Computed values

With r²SCAN+SOC, we obtain for Cu_Ag (site 3 of 4) in tetragonal Ag9Al2Zn (#123) (1 in 18) a D(E) averaged from about 0.4 eV below to about 0.4 eV above EF of 0.278 states/eV per atom.

Calculations on vanadium incorporated on the Mo sublattice in tetragonal Al4MoTi (#119) (1 in 4) with HISS yield a D(E) averaged from about 0.4 eV below to about 0.4 eV above EF of 0.330 states/eV per atom.

With r²SCAN+SOC, we obtain for a neutral Zr vacancy in Zr2Nb2C3 (R-3m) (28-atom cell) a D(E) averaged from about 0.4 eV below to about 0.4 eV above EF of 0.453 states/eV per atom.

Calculations on a neutral La-on-Rh antisite in La5Rh2Ge (Fmmm) (32-atom cell) with HSE06 yield a D(E) averaged from about 0.4 eV below to about 0.4 eV above EF of 0.778 states/eV per atom.

With LDA, we obtain for Ru substituting for Ta in L12 TaCo3 (Pm-3m) (1 in 8) a D(E) averaged from about 0.4 eV below to about 0.4 eV above EF of 1.151 states/eV per atom.

Calculations on In substituting for Si in Hf4SiN2 (Cmcm) (1 in 4) with HSE06 yield a D(E) averaged from about 0.4 eV below to about 0.4 eV above EF of 0.313 states/eV per atom.

Calculations on Re_Mo in hexagonal CGa2Mo2 (#194) (1 in 16) with r2SCAN yield a D(E) averaged from about 0.4 eV below to about 0.4 eV above EF of 0.377 states/eV per atom.

Calculations on Mg_Bi in rhombohedral BiPd2Sr (#166) (1 in 8) with r2SCAN (remark: doubtful) yield a D(E) averaged from about 0.4 eV below to about 0.4 eV above EF of 0.423 states/eV per atom.